## gas-phase reaction BH2N(C(CH3)(NCH3))(CH3) → CH3NC(CH3)NCH2 + BH3
PBE0-D3(BJ) results
magnitude of the transition state's imaginary frequency: 365 cm-1
C-H distance in the transition state (breaking bond): 1.83 Å
B-N distance in the transition state (breaking bond): 2.901 Å
B-H distance in the transition state (forming bond): 1.262 Å

## Si–C bond cleavage in the SiC or SiCO cluster model SiF3-CH2SiH3 by OH⁻ in aqueous solution, 3 extra explicit H2O, [etchant] = 1 M, associative pathway
ωB97M-V/C-PCM//B3LYP-D4 results
remark: this method missed its lab check
Gibbs energy of the reactant complex relative to the separated reactants (25 °C): 38.1 kJ/mol
Gibbs energy of the intermediate relative to the separated reactants (adduct, 25 °C): -60.6 kJ/mol
Gibbs energy of the second transition state relative to the separated reactants (Si-O forms, Si-C breaks and H transfer, 25 °C): 72.3 kJ/mol
Gibbs energy of the product complex relative to the separated reactants (25 °C): -152.3 kJ/mol